α-cristobalite SiO2(101) with 4.9 single silanols per nm², C atom (in C2H5F4W; bonded to 3 H and C) of the adsorbed product of the step O-WF5* + BEt3 → O-WEtF4* + BEt2F (earlier: WF6 binds at O-H and loses F as HF), coverage 0.61 per nm²; PBEsol ΔSCF on r2SCAN+rVV10 geometries (remark: its lab check passed, but had no case like this; the product may have lower forms); C 1s core ionization energy (relative to the vacuum level of the surface with no adsorbate, calibrated using one experimental peak) 290.15 eV